Calculated properties

We ran rev-vdW-DF2//r2SCAN+rVV10 on the reaction O-[C8H11O2Si]* + Hf(NMe2)4 → O-Hf(NMe2)3* + [C8H11O2Si]NMe2 (Hf(NMe2)4 = tetrakis(dimethylamido)hafnium) at a full inhibitor layer of trimethoxy(phenyl)silane (bound by SiPh(OMe)3 + H* → SiC8H11O2* + CH4O; 2.1 per nm²), less one molecule per cell, on amorphous SiO2 with 4.1 OH per nm² (1.45 nm² cell) (remark: not checked against measurements; from a constrained structure, not a true saddle; one patch of a glass that a learned potential made; the reference layer relaxed to a lower form; the slab has a lower form) and found that its transition-state energy (relative to the separated reactants) is 0.24 eV and its activation barrier (from the adsorbed state) is 1.16 eV. We ran r2SCAN+rVV10 on the reaction [C4H9S]* + TiCl4 → Cl* + [C4H9S]TiCl3* at a full inhibitor layer of butanethiol (bound by BuSH → C4H9S* + ½ H2; 5.6 per nm²) on bare TiN(100) slab (in-plane cell area 1.78 nm²) (remark: not checked against measurements; a higher saddle may lie on the way; from a constrained structure, not a true saddle; the reference layer relaxed to a lower form; the top may be a constrained point on the way into the layer) and found that its transition-state energy (relative to the separated reactants) is 2.32 eV. We ran optB88-vdW//r2SCAN+rVV10 on the reaction [C4H9S]* + HfCp(NMe2)3 → NMe2* + [C4H9S]Hf(C5H5)(NMe2)2 (HfCp(NMe2)3 = (cyclopentadienyl)tris(dimethylamido)hafnium) at a full inhibitor layer of butanethiol (bound by BuSH + OH* → C4H9S* + H2O; 3.3 per nm²) on amorphous HfO2 with 6.7 OH per nm² (1.19 nm² cell) (remark: not checked against measurements; from a constrained structure, not a true saddle; one patch of a glass that a learned potential made) and found that its transition-state energy (relative to the separated reactants) is 0.31 eV and its activation barrier (from the adsorbed state) is 1.39 eV. We ran r2SCAN+rVV10 on the reaction O-[C4H12NSi]* + MoO2Cl2 → O-MoOCl2(O[C4H12NSi])* at a full inhibitor layer of (dimethylamino)trimethylsilane (bound by SiMe3(NMe2) → SiC4H12N* + CH3*; 0.9 per nm²) on bare amorphous Al2O3 (1.11 nm² cell) (remark: not checked against measurements; an unconfirmed saddle; one patch of a glass that a learned potential made) and found that its transition-state energy (relative to the separated reactants) is 0.95 eV and its activation barrier (from the adsorbed state) is 2.72 eV. When the reaction O-H* + HfCpCl3 → O-HfCl3* + CpH (HfCpCl3 = trichloro(cyclopentadienyl)hafnium) on amorphous Ta2O5 with 4.7 OH per nm² (1.27 nm² cell) is calculated with rev-vdW-DF2//r2SCAN+rVV10 (remark: r2SCAN+rVV10 missed its lab check on barriers; one patch of a glass that a learned potential made; other bonds change too; the slab has a lower form), the transition-state energy (relative to the separated reactants) is -0.49 eV. When the reaction Ru(EtCp)2 → C14H17Ru* + H* (by C-H scission; Ru(EtCp)2 = bis(ethylcyclopentadienyl)ruthenium) at a full inhibitor layer of methanethiol (bound by MeSH → CH3S* + ½ H2; 6.1 per nm²) on bare Cu(111) (1.48 nm² cell) is calculated with optB88-vdW//r2SCAN+rVV10 (remark: not checked against measurements; an unconfirmed saddle), the transition-state energy (relative to the separated reactants) is 1.22 eV, the activation barrier (from the adsorbed state) is 2.19 eV and the shift of the transition-state energy by the inhibitor (inhibited less uninhibited surface, each at its best site) is 1.05 eV. We ran r2SCAN on r2SCAN+rVV10 geometries on the reaction Si-H + H2O → Si-OH + H2 of one molecule with one Si-H bond in amorphous hydrogenated silicon carbonitride (a-SiCN:H) containing 39 at.% hydrogen (Si₃₆N₂₂C₂₈H₅₄ model) (at one 1.48 Å bond picked for a low product, with the attacked Si bonded to 2 H, 1 N and 1 C, and the leaving H to 1 Si) (remark: barely checked against measurements; the glass is a bond-switching model; probably about 0.2 eV too low, to judge by coupled cluster on molecules) and found that its transition-state energy (relative to the free gas and the empty glass) is 1.42 eV and its activation barrier (from the molecule's lowest state beside the bond) is 1.67 eV. We ran PBE0-D3(BJ) on r2SCAN+rVV10 geometries on the reaction Na-O + H2O → Na-OH + H-O of one molecule with one Na-O bond in amorphous Na2Si2O5 (lowest found in a search over such bonds) (remark: barely checked against measurements; a learned potential made the glass; probably about 0.2 eV too low, to judge by coupled cluster on molecules; the search is unsure in glasses with a metal; not counting bonds whose product is barely a minimum; includes a lasting rearrangement of the glass) and found that its transition-state energy (relative to the free gas and the empty glass) is -0.63 eV. When the reaction [C5H7O2]* + Ru(tmm)(CO)3 → [C5H7O2]Ru(tmm)(CO)2* + CO (Ru(tmm)(CO)3 = tricarbonyl(trimethylenemethane)ruthenium) at a full inhibitor layer of acetylacetone (enol) (bound by Hacac → C5H7O2* + H*; 2.6 per nm²) on bare TiSi₂(001) in the C54 phase (in-plane cell area 1.57 nm²) is calculated with r2SCAN+rVV10 (remark: not checked against measurements; a higher saddle may lie on the way; from a constrained structure, not a true saddle; the slab has a lower form), the transition-state energy (relative to the separated reactants) is 2.17 eV and the activation barrier (from the adsorbed state) is 2.66 eV. We ran r2SCAN+rVV10 on the reaction Hf(OiPr)4 → Hf(OiPr)3* + OiPr* (Hf(OiPr)4 = tetraisopropoxohafnium) at a full inhibitor layer of acetic acid (bound by AcOH → C2H3O2* + ½ H2; 7.4 per nm²) on bare (110) face of tungsten (in-plane cell area 1.48 nm²) (remark: not checked against measurements; from a constrained structure, not a true saddle) and found that its transition-state energy (relative to the separated reactants) is 8.08 eV, its activation barrier (from the adsorbed state) is 8.98 eV and its shift of the transition-state energy by the inhibitor (inhibited less uninhibited surface, each at its best site) is 11.56 eV. We ran rev-vdW-DF2//r2SCAN+rVV10 on the reaction [C6H6N]* + Ru(tmm)(CO)3 → [C6H6N]Ru(tmm)(CO)2* + CO (Ru(tmm)(CO)3 = tricarbonyl(trimethylenemethane)ruthenium) at a full inhibitor layer of aniline (bound by aniline + OH* → C6H6N* + H2O; 2.3 per nm²), less one molecule per cell, on hydroxylated m-ZrO₂(1̄11), bridging OH coverage 4.5 nm⁻² (in-plane cell area 1.33 nm²) (remark: not checked against measurements; an unconfirmed saddle) and found that its transition-state energy (relative to the separated reactants) is 1.20 eV and its activation barrier (from the adsorbed state) is 2.00 eV. We ran rev-vdW-DF2 on r2SCAN+rVV10 geometries on the reaction Si-H + H2O → Si-OH + H2 of one molecule with one Si-H bond in hydrogenated amorphous silicon carbide (SiC:H) with 42% H (modelled as Si40C44H60) (at one 1.49 Å bond picked for a low product, with the attacked Si bonded to 1 H and 3 C, and the leaving H to 1 Si) (remark: barely checked against measurements; the glass is a bond-switching model; probably about 0.2 eV too low, to judge by coupled cluster on molecules) and found that its transition-state energy (relative to the free gas and the empty glass) is 1.52 eV and its activation barrier (from the molecule's lowest state beside the bond) is 1.87 eV.